Simulation summary

PBEsol on r2SCAN+rVV10 geometries gives a Pca2_1 Hf₀.₅Zr₀.₅O₂ (001) slab in vacuum (3 cation layers) (polar axis along c, alternating Hf and Zr planes, 2 H₂O adsorbed on each surface and 1 H⁺ transferred from the positive to the negative surface per 26 Å² cell) (remark: not checked against measurements; the bare film is only metastable) a ΔE_ads per cell for H₂O on the clean film (negative for exothermic adsorption) of -8.135 eV.